At the r2SCAN level, orthorhombic CoAgSi₂ [Pmn2₁] (at p = 6 GPa) shows a calculated electronic band gap of 0.00 eV.